Ta4AsTe5 (Cm, monoclinic) | the learned potential PET-MAD, at its own relaxed structure and not DFT's | volume in a learned potential, at its own relaxed structure 26.92 Å³ per atom | formation energy in a learned potential, at its own relaxed structures -0.423 eV per atom | energy above rivals in a learned potential, at its own relaxed structures 46 meV per atom
S3Cl8O3 (Cm, monoclinic) | the learned potential PET-MAD, at its own relaxed structure and not DFT's | volume in a learned potential, at its own relaxed structure 28.24 Å³ per atom | formation energy in a learned potential, at its own relaxed structures -0.513 eV per atom | energy above rivals in a learned potential, at its own relaxed structures 61 meV per atom
La3Co2Sn4Sb3 (Cmmm) | the learned potential PET-OMATPES, at its own relaxed structure and not DFT's | volume in a learned potential, at its own relaxed structure 25.19 Å³ per atom | formation energy in a learned potential, at its own relaxed structures -0.628 eV per atom | energy above rivals in a learned potential, at its own relaxed structures 137 meV per atom
MoP2O8 (P1, triclinic) | the learned potential PET-MAD, at its own relaxed structure and not DFT's | volume in a learned potential, at its own relaxed structure 13.90 Å³ per atom | formation energy in a learned potential, at its own relaxed structures -2.141 eV per atom | energy above rivals in a learned potential, at its own relaxed structures 32 meV per atom
Sc2UO4Te (R-3m, rhombohedral) | the learned potential PET-OMATPES, at its own relaxed structure and not DFT's | volume in a learned potential, at its own relaxed structure 15.21 Å³ per atom | formation energy in a learned potential, at its own relaxed structures -3.190 eV per atom | energy above rivals in a learned potential, at its own relaxed structures 102 meV per atom
NiC6BiTe (P3m1) | the learned potential PET-OMATPES, at its own relaxed structure and not DFT's | volume in a learned potential, at its own relaxed structure 16.83 Å³ per atom | formation energy in a learned potential, at its own relaxed structures 0.008 eV per atom | energy above rivals in a learned potential, at its own relaxed structures 66 meV per atom
PdThN2 (I4/mmm) | the learned potential PET-MAD, at its own relaxed structure and not DFT's | volume in a learned potential, at its own relaxed structure 16.07 Å³ per atom | formation energy in a learned potential, at its own relaxed structures -0.801 eV per atom | energy above rivals in a learned potential, at its own relaxed structures 299 meV per atom
KAuSb (Cmcm, orthorhombic) | the learned potential PET-MAD, at its own relaxed structure and not DFT's | volume in a learned potential, at its own relaxed structure 34.48 Å³ per atom | formation energy in a learned potential, at its own relaxed structures -0.453 eV per atom | energy above rivals in a learned potential, at its own relaxed structures 37 meV per atom